Computed values

With r²SCAN+rVV10, we obtain for a free-standing (100) film of 3 cation layers cut from tetragonal (P42/nmc) ZrO2 (indexed on a 3.6 × 3.6 × 5.2 Å cell, bare) (remark: not checked against measurements; the film left that phase as it relaxed, and what it became depends on the search) a spacing between cation layers 1 and 2 (counted from the face with the higher vacuum level) of 1.646 Å and a spacing between cation layers 2 and 3 (counted from the face with the higher vacuum level) of 1.670 Å. Calculations on a vacuum-separated HfO$_{2}$ (101) slab containing 5 cation planes and constructed from the tetragonal structure (space group P42/nmc) (indexed on a 3.6 × 3.6 × 5.2 Å cell, with 1 × (O added as a peroxide) on each face per 45 Å² cell) with r²SCAN+rVV10 (remark: not checked against measurements) yield a spacing between cation layers 1 and 2 (counted from the surface, mean of both faces) of 2.879 Å and a spacing between cation layers 2 and 3 (counted from the surface, mean of both faces) of 2.924 Å.